Computed values

Crystal & Space group & Functional & Calculated E_g^KS(rutile phase) − E_g^KS(initial phase) [eV] & ΔV/V_initial (initial phase → rutile phase) [%] \\
\hline
PdGa2 & Fm-3m & the relaxation of a second structure type (r2SCAN) & 0.00 & 16.3 \\
fluorite PaO2 & - & the relaxation of a second structure type (r2SCAN) & 0.86 & 22.4 \\